Simulation summary

V2WIr3 in P4/mmm was studied in DFT (r2SCAN), where its field gradient Vzz (V) equals 1.38 ×10²¹ V/m², its field gradient's asymmetry (V) equals 0.00, its quadrupole coupling size (V) equals 1.74 MHz, its highest NQR line (V) equals 0.372 MHz, its field gradient Vzz (W) equals 4.08 ×10²¹ V/m² and its field gradient's asymmetry (W) equals 0.00. SrInAs in Pnma was studied in r2SCAN+rVV10, where its band centre from the Fermi level (filled shells, As 4p) equals -2.82 eV. ZrNiGa₂ in Cmcm was studied in DFT (r2SCAN), where its plasma frequency equals 3.58 eV, its rms Fermi velocity equals 3.89 ×10⁵ m/s, its resistivity times mean free path equals 18.2 ×10⁻¹⁶ Ω m², its lowest plasma frequency equals 3.09 eV, its highest plasma frequency equals 3.99 eV and its resistivity times mean free path along best axis equals 14.3 ×10⁻¹⁶ Ω m². Within hybrid DFT (HSE06), pyrope garnet Mg₃Al₂Si₃O₁₂ is found to have a computed least direct gap of 7.11 eV and a computed band gap with spin-orbit coupling of 7.06 eV. Experiment gives Mg3Al2Si3O12 (Ia-3d) a band gap of 8.7 eV (pyrope, 300 K, normal-incidence specular reflectance).